Relaxed structures from a DFT study of these cases:
- a 2-atom Zn cluster on monolayer 1T-SnS2
- a single Zn adatom on monolayer 1T-SnS2
- a 3-atom Zn cluster on monolayer 1T-SnS2
- a 4-atom Zn cluster on monolayer 1T-SnS2
- a 5-atom Zn cluster on monolayer 1T-SnS2
- a 6-atom Zn cluster on monolayer 1T-SnS2

They can include metastable forms and reference structures, such as a clean host or a free molecule. Learned potentials proposed many of the starting structures, and made any amorphous part.

A slab (S32Sn16Zn5), relaxed in PBEsol:
53
Lattice="14.5828 0 0 7.2914 12.629 0 0 0 21.3437" pbc="T T F"
S 7.301 8.374 1.825
S 20.024 11.603 1.817
S 14.557 2.169 1.944
S 18.108 8.35 1.911
S 10.971 8.357 1.942
S 9.158 11.601 1.867
S 3.683 2.119 2.02
S 10.961 2.167 2.038
S 5.414 5.249 2.015
S 9.175 5.253 2.044
S 12.792 5.28 1.988
S 16.385 5.269 1.998
S 14.58 8.397 1.998
S 16.361 11.533 2.01
S 12.791 11.61 2.018
S 7.314 2.118 2.061
Sn 19.987 9.436 3.13
Sn 14.573 0.027 3.217
Sn 9.135 9.449 3.221
Sn 3.688 0.023 3.431
Sn 10.897 0.01 3.412
Sn 7.28 6.276 3.419
Sn 7.299 0.012 3.544
Sn 5.484 3.157 3.545
Sn 12.781 3.229 3.487
Sn 16.421 3.207 3.481
Sn 11.011 6.296 3.489
Sn 14.584 6.317 3.508
Sn 18.182 6.291 3.489
Sn 16.36 9.447 3.489
Sn 12.808 9.46 3.484
Sn 9.122 3.16 3.557
S 7.244 10.497 4.693
S 5.438 7.461 4.924
S 18.296 10.448 4.925
S 1.773 0.959 5.001
S 5.458 1.048 5.007
S 9.128 1.049 5.009
S 12.798 1.029 4.974
S 3.659 4.24 5.011
S 7.296 4.23 5.009
S 10.971 4.228 5.008
S 14.581 4.231 4.993
S 12.775 7.343 4.999
S 9.109 7.408 4.978
S 16.397 7.363 4.98
S 10.829 10.529 5.008
S 14.621 10.526 5.013
Zn 9.035 11.53 6.202
Zn 19.812 9.336 6.433
Zn 14.053 0.069 6.663
Zn 8.901 8.974 6.668
Zn 7.093 10.413 7.444

A slab (S32Sn16Zn5), relaxed in rev-vdW-DF2:
53
Lattice="14.7316 0 0 7.3658 12.7579 0 0 0 21.5616" pbc="T T F"
S 7.376 8.467 1.848
S 20.236 11.718 1.84
S 18.297 8.438 1.934
S 9.247 11.716 1.893
S 3.724 2.142 2.037
S 14.702 2.186 1.967
S 5.471 5.3 2.035
S 12.922 5.333 2.022
S 16.549 5.326 2.023
S 11.077 8.441 1.965
S 14.729 8.478 2.023
S 12.924 11.731 2.035
S 16.527 11.653 2.03
S 7.389 2.14 2.086
S 11.07 2.193 2.061
S 9.269 5.302 2.067
Sn 20.192 9.533 3.169
Sn 14.72 0.028 3.257
Sn 9.227 9.544 3.261
Sn 11.009 0.012 3.444
Sn 3.727 0.024 3.458
Sn 16.588 3.24 3.51
Sn 12.909 3.257 3.528
Sn 7.356 6.34 3.452
Sn 11.117 6.36 3.53
Sn 18.37 6.354 3.52
Sn 16.526 9.545 3.52
Sn 12.939 9.557 3.514
Sn 7.375 0.012 3.579
Sn 5.54 3.191 3.58
Sn 9.214 3.192 3.595
Sn 14.73 6.381 3.552
S 7.32 10.605 4.741
S 1.798 0.972 5.044
S 12.938 1.034 5.026
S 14.729 4.271 5.044
S 16.567 7.44 5.026
S 5.489 7.534 4.968
S 9.202 7.494 5.027
S 18.477 10.554 4.968
S 5.513 1.058 5.051
S 9.219 1.06 5.059
S 3.696 4.285 5.056
S 7.369 4.272 5.059
S 11.079 4.269 5.061
S 12.902 7.419 5.05
S 10.946 10.642 5.052
S 14.772 10.634 5.059
Zn 9.132 11.651 6.27
Zn 19.958 9.401 6.558
Zn 14.188 0.105 6.818
Zn 9.02 9.039 6.825
Zn 7.133 10.499 7.536

A slab (S32Sn16Zn5), relaxed in PBEsol:
53
Lattice="14.5828 0 0 7.2914 12.629 0 0 0 21.3437" pbc="T T F"
S 10.921 2.179 1.913
S 12.73 5.275 1.942
S 7.293 8.392 1.942
S 14.51 8.415 1.911
S 18.239 8.373 1.885
S 16.308 11.623 1.913
S 20.103 11.585 1.884
S 14.628 2.102 1.991
S 5.475 5.226 2.023
S 16.434 5.219 1.988
S 9.122 5.293 1.951
S 10.91 8.393 1.95
S 9.147 11.615 2.014
S 3.677 2.089 2.08
S 7.309 2.101 2.07
S 12.767 11.569 2.065
Sn 10.943 0.061 3.201
Sn 16.353 9.433 3.208
Sn 5.5 9.451 3.279
Sn 0.05 0.024 3.432
Sn 12.793 3.217 3.431
Sn 9.127 3.252 3.444
Sn 3.647 6.26 3.429
Sn 14.544 6.262 3.433
Sn 12.677 9.417 3.439
Sn 7.255 0.019 3.535
Sn 1.84 3.149 3.532
Sn 7.333 6.288 3.466
Sn 10.934 6.318 3.473
Sn 9.151 9.456 3.473
Sn 5.471 3.154 3.567
Sn 10.941 12.628 3.565
S 18.176 10.547 4.734
S 10.947 4.225 4.944
S 12.735 7.364 4.949
S 1.81 1.045 5.011
S 12.724 0.972 4.951
S 9.204 1.068 4.972
S 3.647 4.23 5.013
S 7.33 4.208 5
S 14.591 4.2 4.992
S 9.133 7.332 4.972
S 16.463 7.447 4.958
S 5.389 7.45 4.986
S 14.614 10.434 4.961
S 10.979 10.507 5.007
S 7.166 10.554 4.993
S 5.484 1.046 5.058
Zn 18.209 8.455 6.216
Zn 20 11.583 6.215
Zn 16.137 10.261 6.72
Zn 17.408 12.444 6.707
Zn 18.435 10.398 7.651

A slab (S32Sn16Zn5), relaxed in rev-vdW-DF2:
53
Lattice="14.7316 0 0 7.3658 12.7579 0 0 0 21.5616" pbc="T T F"
S 11.028 2.191 1.933
S 14.664 8.516 1.935
S 18.422 8.464 1.914
S 16.486 11.733 1.929
S 20.304 11.698 1.909
S 14.78 2.123 2.011
S 9.217 5.344 1.982
S 12.853 5.333 1.967
S 16.609 5.266 2.009
S 7.351 8.475 1.964
S 11.026 8.478 1.983
S 9.241 11.744 2.033
S 3.714 2.112 2.11
S 7.38 2.129 2.082
S 5.53 5.28 2.05
S 12.888 11.688 2.077
Sn 11.055 0.056 3.239
Sn 5.552 9.548 3.323
Sn 16.523 9.533 3.252
Sn 0.052 0.024 3.464
Sn 7.329 0.018 3.546
Sn 9.218 3.277 3.477
Sn 12.924 3.252 3.455
Sn 3.683 6.324 3.466
Sn 14.692 6.327 3.463
Sn 7.41 6.353 3.502
Sn 11.044 6.385 3.523
Sn 12.81 9.521 3.478
Sn 9.242 9.554 3.513
Sn 1.858 3.182 3.574
Sn 5.527 3.187 3.606
Sn 11.052 12.755 3.602
S 18.364 10.653 4.784
S 12.854 0.99 4.986
S 9.297 1.065 5
S 7.405 4.245 5.047
S 14.735 4.237 5.04
S 11.058 4.258 4.989
S 9.222 7.395 5.031
S 12.864 7.448 5.002
S 5.442 7.528 5.036
S 16.629 7.521 5.005
S 14.776 10.551 4.993
S 1.827 1.055 5.063
S 5.554 1.05 5.098
S 3.684 4.275 5.067
S 11.106 10.624 5.061
S 7.229 10.666 5.05
Zn 18.379 8.525 6.317
Zn 20.208 11.73 6.313
Zn 16.246 10.388 6.902
Zn 17.549 12.61 6.878
Zn 18.652 10.488 7.775

A slab (S32Sn16Zn6), relaxed in r2SCAN+rVV10:
54
Lattice="14.6212 0 0 7.3106 12.6623 0 0 0 21.4" pbc="T T F"
S 7.084 2.317 1.331
S 3.488 2.142 1.822
S 5.417 5.434 1.868
S 12.741 11.503 1.858
S 16.727 11.466 1.949
S 11.181 1.948 2.027
S 9.178 5.404 1.997
S 7.331 8.449 2.022
S 18.242 8.453 2.037
S 9.074 11.573 1.976
S 14.573 2.104 2.093
S 16.384 5.321 2.074
S 10.976 8.442 2.122
S 14.622 8.45 2.142
S 20.106 11.572 2.075
S 12.767 5.259 2.19
Sn 7.397 0.146 2.959
Sn 8.995 3.027 3.01
Sn 5.461 3.209 2.989
Sn 10.951 12.656 3.215
Sn 16.385 3.193 3.449
Sn 7.295 6.34 3.435
Sn 18.261 6.396 3.471
Sn 5.492 9.47 3.509
Sn 9.133 9.483 3.526
Sn 21.891 12.607 3.499
Sn 12.767 3.123 3.635
Sn 10.939 6.337 3.616
Sn 14.593 6.348 3.634
Sn 12.804 9.54 3.552
Sn 16.478 9.518 3.558
Sn 18.302 12.61 3.617
S 5.355 1.206 4.656
S 3.678 4.19 4.84
S 7.066 4.193 4.816
S 1.862 1.03 4.923
S 10.956 10.674 4.944
S 14.647 4.195 5.04
S 5.517 7.354 4.952
S 9.08 7.371 5.008
S 16.471 7.388 5.024
S 7.348 10.532 4.997
S 14.666 10.528 5.04
S 18.333 10.473 5.034
S 12.869 0.994 5.056
S 12.764 7.444 5.061
S 11.126 4.291 5.203
S 9.513 0.851 5.517
Zn 9.438 3.096 6.206
Zn 14.889 12.551 6.302
Zn 5.194 3.187 6.381
Zn 3.472 0.446 6.596
Zn 5.668 0.878 7.36
Zn 7.448 2.677 7.383

A slab (S32Sn16Zn6), relaxed in r2SCAN+rVV10:
54
Lattice="14.6212 0 0 7.3106 12.6623 0 0 0 21.4" pbc="T T F"
S 7.292 2.08 1.876
S 3.598 2.247 1.895
S 5.471 5.332 1.935
S 12.877 11.489 1.893
S 11.027 2.089 2.036
S 9.159 5.296 1.962
S 16.42 5.286 2.023
S 7.447 8.421 2
S 10.949 8.425 2.032
S 18.185 8.425 1.988
S 9.029 11.589 1.952
S 16.486 11.606 1.99
S 20.105 11.669 2
S 14.621 2.074 2.066
S 12.779 5.213 2.051
S 14.628 8.434 2.052
Sn 5.45 3.158 3.23
Sn 9.155 3.139 3.315
Sn 10.969 12.602 3.327
Sn 14.615 12.587 3.338
Sn 7.317 6.378 3.362
Sn 18.238 6.392 3.418
Sn 12.837 3.148 3.541
Sn 16.418 3.189 3.455
Sn 10.99 6.335 3.458
Sn 14.618 6.349 3.536
Sn 12.795 9.475 3.497
Sn 16.447 9.495 3.517
Sn 9.158 9.573 3.474
Sn 20.097 9.552 3.528
Sn 18.309 12.613 3.489
Sn 21.894 12.617 3.505
S 7.238 4.179 4.799
S 5.581 1.133 4.917
S 9.055 1.093 4.938
S 3.721 4.259 4.909
S 14.619 10.566 4.941
S 12.789 1.061 5
S 14.627 4.227 5.003
S 10.891 4.258 4.994
S 5.511 7.217 5.041
S 9.126 7.283 5.001
S 12.764 7.366 4.986
S 16.488 7.398 4.996
S 10.972 10.435 4.974
S 7.46 10.641 5.044
S 18.17 10.638 5.03
S 1.831 1.186 5.053
Zn 7.352 1.974 6.384
Zn 5.524 5.325 6.429
Zn 3.498 1.878 6.535
Zn 9.175 5.375 6.481
Zn 5.248 3.083 7.572
Zn 7.478 4.128 7.562

A slab (S32Sn16Zn6), relaxed in r2SCAN+rVV10:
54
Lattice="14.6212 0 0 7.3106 12.6623 0 0 0 21.4" pbc="T T F"
S 14.574 8.399 1.542
S 16.513 5.19 1.833
S 18.459 8.399 1.83
S 12.668 5.194 1.913
S 16.453 11.828 1.911
S 5.553 5.229 1.997
S 9.126 5.251 2.041
S 10.796 8.371 1.959
S 12.773 11.798 1.966
S 3.675 2.101 2.095
S 7.327 2.135 2.054
S 10.966 2.107 2.074
S 14.592 2.067 2.122
S 7.305 8.424 2.103
S 20.116 11.634 2.141
S 9.14 11.605 2.19
Sn 16.432 9.503 2.994
Sn 14.597 6.338 3.057
Sn 12.797 9.495 3.077
Sn 3.683 6.309 3.224
Sn 7.32 0.045 3.475
Sn 1.825 3.147 3.493
Sn 9.146 3.162 3.542
Sn 12.758 3.159 3.542
Sn 7.34 6.292 3.538
Sn 10.942 6.308 3.463
Sn 5.485 9.499 3.522
Sn 3.672 0.044 3.603
Sn 10.945 0.03 3.559
Sn 5.528 3.158 3.551
Sn 9.103 9.459 3.592
Sn 7.312 12.658 3.663
S 16.45 7.354 4.676
S 12.862 7.366 4.842
S 14.62 4.342 4.943
S 14.651 10.54 4.878
S 5.55 1.047 5.038
S 9.104 1.047 5.014
S 7.335 4.223 5.036
S 3.667 4.305 4.985
S 10.96 4.262 4.998
S 5.42 7.325 4.986
S 9.177 7.331 5.024
S 18.228 10.535 4.996
S 1.829 1.08 5.08
S 12.772 1.065 5.066
S 7.282 10.523 5.078
S 10.977 10.555 5.063
Zn 14.503 6.252 6.416
Zn 12.68 9.723 6.405
Zn 16.455 9.784 6.391
Zn 3.822 6.221 6.502
Zn 16.567 7.427 7.282
Zn 14.426 8.603 7.499

A slab (S32Sn16Zn6), relaxed in r2SCAN+rVV10:
54
Lattice="14.6212 0 0 7.3106 12.6623 0 0 0 21.4" pbc="T T F"
S 3.635 2.034 1.931
S 7.33 2.067 1.865
S 5.497 5.321 1.922
S 9.136 5.322 1.949
S 10.987 2.032 1.994
S 14.606 2.071 2
S 12.814 5.288 2.023
S 16.391 5.328 1.975
S 7.317 8.428 2.024
S 14.632 8.434 2.041
S 10.954 8.46 2.028
S 18.255 8.459 2.02
S 9.129 11.631 2.018
S 12.762 11.572 1.957
S 16.513 11.618 2.011
S 20.109 11.615 2.011
Sn 5.464 3.138 3.229
Sn 9.164 3.142 3.285
Sn 16.392 3.195 3.398
Sn 7.308 6.364 3.362
Sn 10.996 6.357 3.439
Sn 18.23 6.372 3.414
Sn 10.974 12.616 3.408
Sn 14.63 12.609 3.368
Sn 12.836 3.16 3.495
Sn 14.613 6.353 3.521
Sn 9.142 9.544 3.523
Sn 12.802 9.488 3.505
Sn 16.443 9.494 3.527
Sn 20.097 9.542 3.535
Sn 18.328 12.621 3.496
Sn 21.89 12.635 3.5
S 7.282 4.205 4.808
S 5.498 1.069 4.892
S 12.779 1.02 4.996
S 1.945 1.073 5.007
S 9.085 1.114 4.963
S 3.725 4.202 4.973
S 10.88 4.246 4.975
S 14.615 4.259 4.981
S 5.525 7.241 5.028
S 9.11 7.277 4.998
S 12.791 7.377 4.985
S 16.427 7.392 4.991
S 7.324 10.622 5.039
S 10.999 10.614 4.975
S 14.627 10.584 4.964
S 18.237 10.619 5.018
Zn 3.603 2.006 6.411
Zn 9.217 5.244 6.394
Zn 5.468 5.264 6.357
Zn 7.569 2.084 6.563
Zn 5.336 3.012 7.65
Zn 7.414 4.375 7.652

A slab (S32Sn16Zn6, net moment 0.5 μB), relaxed in r2SCAN+rVV10:
54
Lattice="14.6212 0 0 7.3106 12.6623 0 0 0 21.4" pbc="T T F"
S 14.664 2.178 1.552
S 9.26 11.457 1.818
S 10.807 2.044 1.944
S 3.765 2.13 1.864
S 16.482 5.411 1.941
S 19.915 11.47 1.885
S 12.761 5.456 1.952
S 14.637 8.474 2.046
S 12.883 11.565 2.001
S 16.417 11.573 2.044
S 7.313 2.091 2.092
S 5.486 5.305 2.124
S 7.293 8.43 2.125
S 18.27 8.433 2.073
S 10.979 8.451 2.099
S 9.149 5.271 2.167
Sn 21.911 12.658 2.995
Sn 12.809 3.159 3.066
Sn 16.428 3.176 3.098
Sn 10.991 12.641 3.24
Sn 5.497 3.17 3.507
Sn 14.625 6.37 3.474
Sn 9.135 9.5 3.514
Sn 12.832 9.49 3.542
Sn 16.452 9.493 3.541
Sn 20.068 9.503 3.543
Sn 14.651 12.628 3.541
Sn 18.25 12.63 3.459
Sn 9.123 3.131 3.58
Sn 7.317 6.334 3.647
Sn 10.986 6.373 3.583
Sn 18.264 6.369 3.552
S 1.851 1.088 4.703
S 12.803 1.051 4.904
S 14.674 4.183 4.875
S 5.451 1.014 4.989
S 9.157 1.01 5.016
S 3.562 4.18 4.964
S 12.837 7.394 5.029
S 16.428 7.387 5.007
S 14.629 10.543 5.028
S 7.297 10.585 5.004
S 10.988 10.617 4.993
S 18.258 10.567 5.003
S 7.289 4.184 5.063
S 10.963 4.222 5.063
S 5.45 7.403 5.057
S 9.164 7.432 5.062
Zn 21.748 12.566 6.337
Zn 12.597 3.175 6.366
Zn 16.459 3.38 6.456
Zn 11.197 12.561 6.569
Zn 1.904 0.972 7.288
Zn 14.416 2.224 7.516

A slab (S32Sn16Zn6), relaxed in r2SCAN+rVV10:
54
Lattice="14.6212 0 0 7.3106 12.6623 0 0 0 21.4" pbc="T T F"
S 3.653 2.051 1.926
S 7.352 2.077 1.892
S 5.477 5.307 1.898
S 9.159 5.287 1.946
S 10.994 2.093 2.012
S 14.594 2.068 2.009
S 12.792 5.276 2.014
S 16.402 5.348 1.955
S 14.62 8.45 2.046
S 7.329 8.46 2.008
S 10.958 8.453 2.021
S 18.261 8.464 2.015
S 9.122 11.619 2.024
S 12.787 11.557 1.974
S 16.482 11.589 2.015
S 20.123 11.614 2.017
Sn 5.465 3.143 3.222
Sn 9.172 3.147 3.325
Sn 7.308 6.363 3.329
Sn 16.394 3.201 3.408
Sn 10.995 6.353 3.432
Sn 18.223 6.367 3.387
Sn 10.971 12.62 3.423
Sn 14.632 12.605 3.382
Sn 12.842 3.16 3.5
Sn 14.607 6.345 3.512
Sn 9.148 9.542 3.509
Sn 12.798 9.483 3.513
Sn 16.442 9.493 3.53
Sn 20.096 9.542 3.521
Sn 18.327 12.626 3.504
Sn 21.897 12.644 3.516
S 7.272 4.182 4.798
S 5.524 1.101 4.904
S 3.733 4.231 4.937
S 1.924 1.065 5.039
S 9.057 1.122 4.985
S 12.806 1.063 5.006
S 10.885 4.242 4.979
S 14.582 4.263 5
S 5.496 7.255 4.997
S 9.118 7.293 4.99
S 12.77 7.382 4.982
S 16.454 7.38 4.974
S 7.335 10.578 5.02
S 10.988 10.57 4.979
S 14.616 10.579 4.97
S 18.244 10.569 5.021
Zn 5.446 5.32 6.399
Zn 9.216 5.296 6.408
Zn 3.53 2.053 6.45
Zn 7.464 2.097 6.466
Zn 5.345 3.003 7.629
Zn 7.417 4.359 7.627

A slab (S32Sn16Zn6, net moment 0.1 μB), relaxed in r2SCAN+rVV10:
54
Lattice="14.6212 0 0 7.3106 12.6623 0 0 0 21.4" pbc="T T F"
S 10.933 8.411 1.896
S 14.656 8.411 1.943
S 9.114 11.62 1.949
S 12.803 11.647 1.895
S 3.647 2.134 2.004
S 7.324 2.137 2.008
S 10.96 2.115 2.044
S 14.623 2.116 2.022
S 12.792 5.224 1.969
S 5.466 5.286 2.01
S 9.116 5.252 2.011
S 16.475 5.287 2.019
S 7.286 8.429 2.008
S 18.284 8.411 2.017
S 16.492 11.644 1.964
S 20.1 11.605 2.02
Sn 12.814 9.484 3.226
Sn 3.657 0.037 3.326
Sn 9.105 9.476 3.327
Sn 7.357 0.04 3.383
Sn 14.589 0.019 3.437
Sn 10.954 6.272 3.385
Sn 14.62 6.275 3.419
Sn 16.5 9.53 3.415
Sn 10.976 0.014 3.513
Sn 12.786 3.149 3.513
Sn 5.492 3.217 3.51
Sn 9.143 3.162 3.528
Sn 16.438 3.21 3.505
Sn 3.697 6.308 3.515
Sn 7.268 6.296 3.508
Sn 20.059 9.487 3.506
S 11.006 10.527 4.798
S 12.756 7.433 4.921
S 14.559 10.562 4.924
S 5.467 0.936 4.99
S 1.846 0.967 4.987
S 9.125 1.046 4.971
S 12.812 1.047 4.986
S 3.638 4.242 5.015
S 7.335 4.216 5.02
S 10.968 4.238 4.972
S 14.599 4.223 4.986
S 5.463 7.391 5.013
S 16.364 7.428 5.026
S 9.228 7.456 4.989
S 7.393 10.578 4.986
S 18.274 10.577 4.992
Zn 10.894 8.395 6.43
Zn 14.738 8.377 6.449
Zn 9.075 11.64 6.403
Zn 12.806 11.678 6.418
Zn 12.971 9.389 7.644
Zn 10.834 10.634 7.622

A slab (S32Sn16Zn6), relaxed in PBEsol:
54
Lattice="14.5828 0 0 7.2914 12.629 0 0 0 21.3437" pbc="T T F"
S 14.613 2.156 1.576
S 9.219 11.437 1.811
S 10.782 2.043 1.938
S 3.749 2.123 1.853
S 12.727 5.436 1.935
S 16.438 5.394 1.923
S 19.881 11.449 1.879
S 18.227 8.413 2.041
S 14.6 8.45 2.009
S 12.852 11.535 1.969
S 16.381 11.547 2.011
S 7.296 2.086 2.07
S 5.472 5.29 2.11
S 7.273 8.403 2.111
S 10.948 8.429 2.066
S 9.124 5.256 2.155
Sn 21.856 12.619 3.021
Sn 12.771 3.156 3.086
Sn 16.387 3.171 3.11
Sn 10.967 12.608 3.232
Sn 18.199 12.596 3.449
Sn 5.485 3.16 3.497
Sn 14.586 6.357 3.456
Sn 18.213 6.356 3.537
Sn 9.117 9.469 3.498
Sn 12.804 9.467 3.514
Sn 16.41 9.469 3.515
Sn 20.01 9.474 3.532
Sn 14.614 12.592 3.52
Sn 9.097 3.119 3.574
Sn 7.299 6.315 3.645
Sn 10.959 6.363 3.569
S 1.825 1.077 4.713
S 12.787 1.048 4.9
S 14.626 4.173 4.883
S 5.437 1.008 4.989
S 9.131 1.002 5.014
S 3.547 4.165 4.965
S 12.806 7.384 5.017
S 16.383 7.373 4.995
S 14.595 10.513 5.011
S 18.207 10.538 4.996
S 7.278 10.571 4.993
S 10.966 10.583 4.988
S 7.271 4.17 5.067
S 10.94 4.211 5.063
S 5.432 7.386 5.057
S 9.144 7.416 5.063
Zn 12.59 3.176 6.325
Zn 21.71 12.526 6.329
Zn 16.424 3.343 6.427
Zn 11.157 12.516 6.502
Zn 1.914 0.957 7.296
Zn 14.387 2.207 7.495

A slab (S32Sn16Zn6), relaxed in rev-vdW-DF2:
54
Lattice="14.7316 0 0 7.3658 12.7579 0 0 0 21.5616" pbc="T T F"
S 14.776 2.185 1.584
S 9.323 11.554 1.828
S 3.782 2.142 1.874
S 20.075 11.562 1.9
S 10.889 2.059 1.953
S 16.606 5.446 1.952
S 12.859 5.495 1.955
S 14.75 8.539 2.045
S 12.981 11.654 2.001
S 16.544 11.661 2.046
S 7.372 2.105 2.089
S 5.527 5.347 2.13
S 7.345 8.491 2.131
S 11.063 8.513 2.09
S 18.409 8.499 2.076
S 9.216 5.31 2.171
Sn 22.08 12.748 3.046
Sn 12.906 3.184 3.104
Sn 16.555 3.201 3.147
Sn 11.077 12.737 3.273
Sn 5.544 3.193 3.526
Sn 14.734 6.421 3.495
Sn 9.21 9.565 3.529
Sn 18.385 12.725 3.484
Sn 9.189 3.151 3.601
Sn 11.07 6.427 3.599
Sn 18.402 6.42 3.576
Sn 12.931 9.563 3.558
Sn 16.576 9.566 3.565
Sn 20.216 9.572 3.57
Sn 14.761 12.723 3.562
Sn 7.374 6.38 3.678
S 1.854 1.092 4.757
S 12.909 1.06 4.946
S 14.779 4.215 4.924
S 5.493 1.024 5.035
S 3.59 4.209 5.011
S 16.552 7.445 5.049
S 18.395 10.647 5.049
S 7.355 10.665 5.047
S 11.072 10.69 5.036
S 9.225 1.016 5.061
S 7.346 4.214 5.11
S 11.034 4.263 5.113
S 5.489 7.46 5.105
S 9.236 7.489 5.107
S 12.935 7.455 5.068
S 14.74 10.623 5.069
Zn 12.679 3.222 6.419
Zn 21.901 12.636 6.428
Zn 16.599 3.422 6.55
Zn 11.312 12.623 6.645
Zn 1.941 0.966 7.386
Zn 14.511 2.247 7.599

A slab (S32Sn16Zn6), relaxed in PBEsol:
54
Lattice="14.5828 0 0 7.2914 12.629 0 0 0 21.3437" pbc="T T F"
S 3.624 2.058 1.939
S 7.334 2.068 1.893
S 5.457 5.3 1.899
S 9.134 5.272 1.946
S 16.371 5.314 1.944
S 10.962 2.091 1.989
S 14.571 2.071 1.981
S 12.757 5.266 1.992
S 7.298 8.443 1.996
S 10.93 8.423 1.996
S 14.588 8.427 2.018
S 18.22 8.442 1.996
S 12.754 11.539 1.956
S 9.104 11.589 1.998
S 16.427 11.556 1.994
S 20.072 11.581 1.974
Sn 5.452 3.136 3.235
Sn 9.153 3.133 3.333
Sn 7.289 6.354 3.337
Sn 16.345 3.192 3.407
Sn 10.969 6.336 3.431
Sn 18.176 6.354 3.385
Sn 10.94 12.58 3.425
Sn 14.593 12.569 3.383
Sn 12.812 3.152 3.477
Sn 14.569 6.33 3.495
Sn 9.13 9.52 3.492
Sn 12.765 9.457 3.494
Sn 16.394 9.465 3.513
Sn 20.041 9.527 3.495
Sn 18.281 12.589 3.48
Sn 21.834 12.605 3.481
S 7.252 4.179 4.816
S 5.514 1.093 4.933
S 1.894 1.065 5.029
S 9.039 1.1 4.984
S 12.781 1.052 4.988
S 3.707 4.224 4.951
S 10.875 4.225 4.985
S 14.555 4.247 4.988
S 5.47 7.262 4.991
S 9.098 7.289 4.995
S 12.743 7.364 4.974
S 16.413 7.359 4.967
S 7.303 10.549 5.001
S 10.96 10.535 4.981
S 14.579 10.545 4.964
S 18.198 10.523 5.009
Zn 5.443 5.312 6.349
Zn 9.177 5.271 6.336
Zn 3.524 2.051 6.384
Zn 7.431 2.095 6.414
Zn 5.319 3.013 7.587
Zn 7.4 4.35 7.605

A slab (S32Sn16Zn6), relaxed in rev-vdW-DF2:
54
Lattice="14.7316 0 0 7.3658 12.7579 0 0 0 21.5616" pbc="T T F"
S 7.408 2.095 1.922
S 5.518 5.349 1.926
S 3.675 2.076 1.95
S 11.066 2.119 2.003
S 14.714 2.095 1.989
S 9.225 5.326 1.976
S 12.894 5.328 2.025
S 16.533 5.383 1.97
S 7.376 8.519 2.006
S 11.054 8.511 2.028
S 18.39 8.524 2.019
S 9.2 11.706 2.005
S 12.89 11.651 1.985
S 16.586 11.669 2.015
S 20.273 11.7 1.983
S 14.741 8.514 2.063
Sn 5.506 3.168 3.276
Sn 9.246 3.165 3.37
Sn 16.512 3.223 3.431
Sn 7.363 6.42 3.374
Sn 18.363 6.419 3.424
Sn 11.049 12.708 3.447
Sn 14.743 12.699 3.421
Sn 12.943 3.181 3.505
Sn 11.082 6.402 3.471
Sn 9.221 9.62 3.517
Sn 12.898 9.554 3.546
Sn 20.245 9.624 3.516
Sn 18.467 12.717 3.506
Sn 22.053 12.733 3.5
Sn 14.719 6.394 3.55
Sn 16.564 9.566 3.566
S 7.33 4.223 4.865
S 5.56 1.095 4.97
S 9.134 1.117 5.033
S 12.911 1.062 5.027
S 3.745 4.264 5.002
S 10.987 4.265 5.034
S 14.698 4.286 5.04
S 5.533 7.339 5.041
S 9.189 7.369 5.042
S 12.866 7.437 5.04
S 16.585 7.435 5.028
S 11.071 10.647 5.025
S 7.376 10.657 5.038
S 14.728 10.659 5.028
S 1.913 1.064 5.065
S 18.386 10.632 5.06
Zn 3.535 2.057 6.492
Zn 7.514 2.085 6.55
Zn 9.306 5.347 6.461
Zn 5.474 5.386 6.47
Zn 5.358 3.034 7.723
Zn 7.484 4.414 7.731
